DFT results

[ZrCl$_{3}$(OH)$_{2}$(H$_{2}$O)]⁻(aq), oct., spin mult. 1 by B3LYP-D4/C-PCM with 12 explicit outer waters -> mean bond length from Zr to Cl 2.583 Å, mean bond length from Zr to hydroxide 1.974 Å, mean bond length from Zr to water 2.278 Å, number of hydrogen bonds donated to the outer waters 4, number of hydrogen bonds accepted from the outer waters 8